Simulation summary

Compound & System & Theory & Remark & Forward intrinsic coercive field (maximum-slope estimate from the switching path) [MV/cm] & Intrinsic switching field from the maximum slope of the energy path, backward [MV/cm] \\
\hline
HfO$_2$ (polar orthorhombic Pca2₁) doped with Yb on 6.25% of the cation sublattice and charge-balanced by vacancies on 1.56% of O sites & stress-free, one quasi-random Hf30Yb2O63 cell, uniform polarization reversal with the polar and spacer layers swapping roles & GGA-PBEsol & the same calculation in r2SCAN+rVV10 missed its lab check; another path to the same state is lower; real films switch at far lower fields & 16.9 & 14.7 \\
wurtzite ZnO alloyed with Ca at 25% of the cation sites & stress-free, one quasi-random Zn36Ca12O48 cell, uniform polarization reversal through the layered hexagonal structure & DFT-LDA & the same calculation in r2SCAN+rVV10 missed its lab check; real films switch at far lower fields & 13.0 & 11.4 \\
ZnO (wurtzite, P6_3mc) & (0001) film at +1% biaxial strain, uniform polarization reversal through the layered hexagonal structure & GGA-PBEsol & the same calculation in r2SCAN+rVV10 missed its lab check; real films switch at far lower fields & 23.4 & 23.4 \\
HfO$_2$ (polar orthorhombic Pca2₁) doped with Mn on 6.25% of the cation sublattice and charge-balanced by vacancies on 3.12% of O sites & stress-free, one quasi-random Hf30Mn2O62 cell, uniform polarization reversal through the tetragonal structure & r²SCAN & the same calculation in r2SCAN+rVV10 missed its lab check; real films switch at far lower fields & 14.3 & 9.4 \\